methylated amorphous SiO2 (a model of SiOCH), with 2.8 Si-CH3 and 1.4 OH per nm², dicarbonyl(cyclopentadienyl)(ethyl)ruthenium adsorbed on a full inhibitor layer of (dimethylamino)trimethylsilane (bound by SiMe3(NMe2) + H* → SiC3H9* + C2H7N; 0.7 per nm²), 1.45 nm² cell | rev-vdW-DF2//r2SCAN+rVV10 (remark: not checked against measurements; one patch of a glass that a learned potential made; the slab may have a lower form) | energy change on adsorption of the intact molecule (negative if bound): -0.57 eV